compound; space group; system; functional; remark; result
HoAs2O4I; P4/mmm, No. 123; -; MACE-MPA-0 (machine-learned potential); -; E_form -1.74 eV atom⁻¹
lanthanum copper oxide LaCu3O4; Pm-3n, No. 223; at 12 GPa; mBEEF; -; DOS within ~0.4 eV of E_F 0.387 states/eV per atom
intermetallic VCr7; I4/mmm, No. 139; at 2 GPa; r²SCAN+rVV10; -; volume per atom 11.4 Å3/atom
nickel aluminum silicide Ni3Al3Si; R-3m, No. 166; -; PBEsol+SOC; -; DOS within ~0.2 eV of E_F 0.335 states/eV per atom
intermetallic W2CoPtNi2; P4mm, No. 99; -; DFT-LDA; -; K_0 295 GPa
Ga4GeSb2Se; I-42m, No. 121; -; hybrid DFT (HSE06); -; E_form -0.28 eV atom⁻¹
WSeTe; P-1, No. 2; P-1 order; DFT-LDA; doubtful: the average over energy may be far from the value at the Fermi level itself, and can even change the other way; DOS within ~0.4 eV of E_F 0.279 states/eV per atom
Ruddlesden–Popper Ti2Sr3O7; I4/mmm, No. 139; -; hybrid DFT (HSE06); -; calculated direct band gap 3.735 eV
Cu2B2SSe3; P1, No. 1; -; MACE-MPA-0+D3(BJ) (machine-learned potential); -; volume per atom 16.2 Å3/atom
nickel vanadium oxide NiVO4; P2/c, No. 13; -; HLE17; -; "DOS within ~0.4 eV of E_F 0.337 states/eV per atom; spin polarisation near the Fermi level 89.15 %; highest spin moment of any atom 1.045 μB"
copper tantalum fluoride CuTaF6; P42/mcm, No. 132; on the lattice of NaTaF6; PET-MAD-S 1.6 (machine-learned potential); -; "elastic modulus C11 61.99 GPa; elastic modulus C12 24.08 GPa; elastic modulus C13 23.42 GPa; elastic modulus C33 55.66 GPa; elastic modulus C44 -2.14 GPa"
SnSiO4; Cc, No. 9; +4.5% shear strain between [001] and [010]; DFT (PBEsol); -; "strain energy 0.727 meV per atom; τ 0.314 GPa"
intermetallic Ta3Pd; Cmmm, No. 65; -; DFT (r2SCAN); -; "cell length a 3.474 Å; lattice constant b 4.441 Å; cell parameter along the c axis 8.862 Å; ρ 15.77 g/cc; mean nearest-neighbour distance 2.766 Å; minimum distance from Ta to its nearest neighbors 2.749 Å"
Mg3Cd4Se7; R3m; -; PET-MAD-S 1.6 (machine-learned potential); -; volume per atom 27.8 Å3/atom
Be3HgZn3Se7; R3m; on the lattice of Be3HgZn3S7; hybrid DFT (HSE06); -; calculated direct band gap 2.258 eV
CoPt7; Fm-3m; spins alternating (111) planes; DFT (PBEsol); doubtful; net magnetic moment μ 0.00 Bohr magnetons per atom